Crystal & Symmetry & System & Method & Remark & Lowest resonant phonon-scattering frequency (sharp or broad, from the scattering phase shifts) [THz] \\
\hline
α-aluminum oxide & - & Fe at an interstitial site, neutral defect with 2 unpaired electrons & r²SCAN + T-matrix & not checked against measurements; leaves out scattering by the defect's spin or reorientation & 3.0 \\
4H-SiC & P63mc & Mg on Si's site, 4H polytype, quasi-cubic (k) Si site, charge -2 & PBEsol (partly with r²SCAN force constants) + T-matrix & not checked against measurements; the defect's scattering is probably a little low; a charged defect's resonance can depend on the cell's size & 7.5 \\
aluminum nitride (AlN) & - & Fe at an interstitial site, neutral defect with 2 unpaired electrons & r²SCAN + T-matrix & not checked against measurements; leaves out scattering by the defect's spin or reorientation & 4.0 \\
gallium(III) nitride (GaN) & - & Ir dopant on a Ga site, defect charge of +2 & PBEsol (partly with r²SCAN force constants) + T-matrix & not checked against measurements; the defect's scattering is probably a little low; a charged defect's resonance can depend on the cell's size; from a small supercell, whose images affect the defect strongly & 2.4 \\
cubic BAs & F-43m & Mg on B's site, charge -1 & PBEsol (partly with r²SCAN force constants) + T-matrix & not checked against measurements & 2.9 \\
bixbyite indium(III) oxide & No. 206 & K dopant on an In site, indium site of S$_{6}$ point symmetry, defect with charge -2 e & PBEsol (partly with r²SCAN force constants) + T-matrix & not checked against measurements; the defect's scattering is probably a little low; a charged defect's resonance can depend on the cell's size; rough, as an atom is too loosely held to be harmonic & 2.1 \\
zinc-blende GaAs & F-43m & B on Ga's site, neutral & HSE06 (partly with r²SCAN force constants) + T-matrix & not checked against measurements & 3.8 \\
carbon (C) & No. 227 & Au on a lattice site, q = -1, 2 unpaired spins & PBEsol (partly with r²SCAN force constants) + T-matrix & not checked against measurements; leaves out scattering by the defect's spin or reorientation; rough, as its spin state depends on the k-points & 2.8 \\
zinc-blende AlP & F-43m & Sb on Al's site, charge +2 & HSE06 (partly with r²SCAN force constants) + T-matrix & not checked against measurements; the defect's scattering is probably a little low; a charged defect's resonance can depend on the cell's size & 2.9 \\
silicon (Si) & - & Ir on a lattice site, charge-neutral, 1 unpaired spin & PBEsol (partly with r²SCAN force constants) + T-matrix & not checked against measurements; leaves out scattering by the defect's spin or reorientation; rough, as its electronic state depends on the k-points & 1.8 \\
ZnInGaO4 & R3m & Al on In's site, ordered model, neutral & HSE06 (partly with r²SCAN force constants) + T-matrix & not checked against measurements; the real, disordered material conducts heat much less well & 4.2 \\
indium(III) arsenide (InAs) & - & C dopant on an In site, defect charge of +1 & HSE06 (partly with r²SCAN force constants) + T-matrix & not checked against measurements; the defect's scattering is probably a little low; a charged defect's resonance can depend on the cell's size; from a small supercell, whose images affect the defect strongly & 2.7 \\
β-Ga2O3 & C2/m & vacancy on O's site, threefold (two tetrahedral Ga neighbors) O site, neutral & PBEsol (partly with r²SCAN force constants) + T-matrix & not checked against measurements; a lower structure may have been missed; this charge state may not be the stable one & 3.2 \\
β-silicon nitride & - & Se dopant on a N site, N position 2c on the triad axis, defect with net charge +1 & PBEsol (partly with r²SCAN force constants) + T-matrix & not checked against measurements; the defect's scattering is probably a little low; a charged defect's resonance can depend on the cell's size; this method makes the pure crystal's conductivity far too high & 3.2 \\
monoclinic hafnia & No. 14 & B dopant on a Hf site, charge state +3, B relaxed off-center, resembling an interstitial–vacancy pair & r²SCAN + T-matrix & not checked against measurements; the defect's scattering is probably a little low; a charged defect's resonance can depend on the cell's size; the host's anharmonic force constants fit less well than usual & 2.9 \\
zinc telluride (ZnTe) & - & Ge dopant on a Zn site, charge-neutral & HSE06 (partly with r²SCAN force constants) + T-matrix & not checked against measurements; from a small supercell, whose images affect the defect strongly & 1.0 \\